{"formula": "ZrVW (121) surface", "sg": "Imma, orthorhombic", "xc": "DFT (r2SCAN)", "surface energy [J/m2]": 2.5}
{"formula": "Ni₂HfSi (0001) surface", "sg": "P6₃/mmc, hexagonal", "xc": "the study of a molecule's splitting in DFT (r2SCAN, on a path from the gas that only a learned potential relaxed)", "remark": "on the Hf side of (0001)", "barrier to splitting gaseous H2S in r2SCAN [eV]": 0.00}